At the r2SCAN shifted to the HSE06 gap level, CsRbPdF6 (space group P3m1) shows an index of refraction at 589 nm for light polarized perpendicular to the c-axis of 1.66 and a nc(589 nm) of 1.64. At the r²SCAN level, ScMn2Ni9 (space group P4/mmm) shows a volume-normalized absorption cross section of a small nanosphere in water (400–700 nm) of 11 μm²/μm³ and a volume-normalized absorption cross section of a small nanosphere in water (700–1350 nm) of 5.2 μm²/μm³. At the r2SCAN+rVV10 level, lead hexachloroplatinate (space group R-3m) shows a ΔEf of -0.9 eV atom⁻¹. At the r2SCAN+rVV10 level, TlSn2Cl6 (space group C2/m) shows an electron occupation of the 6s subshell per thallium atom of 2.0, an EF-referenced center of mass of the occupied Tl 6s partial DOS of -3.88 eV, an electron occupation of the 6p subshell per thallium atom of 0.7, an electron occupation of the 5s subshell per tin atom of 1.7, an EF-referenced center of mass of the occupied Sn 5s partial DOS of -5.58 eV and an electron occupation of the 5p subshell per tin atom of 1.5. At the r²SCAN level, MgNb3Ir4 (space group P4/mmm) shows a real dielectric function ε1(633 nm) of 9.3 and an ε″(633 nm) of 27. According to r²SCAN, LaZnGa6 (space group P4/mmm) has an electron occupation of the 4s subshell per gallium atom of 1.1, an EF-referenced center of mass of the occupied Ga 4s partial DOS of -6.87 eV, an electron occupation of the 4p subshell per gallium atom of 2.2 and an EF-referenced center of mass of the occupied Ga 4p partial DOS of -3.84 eV. According to r²SCAN, potassium yttrium polyphosphate (space group P2_1) has a ΔEf of -2.7 eV atom⁻¹. According to r2SCAN+U, orthorhombic lithium hexafluoroferrate has a mean atomic volume of 10 Å³/atom. According to r²SCAN, La2MgRh3As4 (space group P-4m2) has an unscreened plasma frequency of 3.77 eV, a square root of the mean-square Fermi velocity of 5.33 ×10⁵ m/s, a product of electrical resistivity ρ and carrier mean free path λ of 19.6 ×10⁻¹⁶ Ω m², a minimum plasma frequency of 2.60 eV, a largest principal plasma frequency of 4.24 eV and a ρλ product along the best axis of 16.2 ×10⁻¹⁶ Ω m². At the HSE level, Rb3Na2TlBi2 (space group P3m1) shows a calculated energy band gap of 0.8 eV. According to r²SCAN, Sc4PdGa (space group Cm) has a saturation magnetic polarisation Js of 0.15 T and a spin polarization at EF of 35 %. At the r2SCAN+rVV10 level, C12H13NO3S (space group P2_1) shows an average Bader charge of C of 0.30 e, an average Bader charge of H of 0.09 e, an average Bader charge of O of -1.19 e, an average Bader charge of N of -1.28 e and an average Bader charge of S of 0.10 e.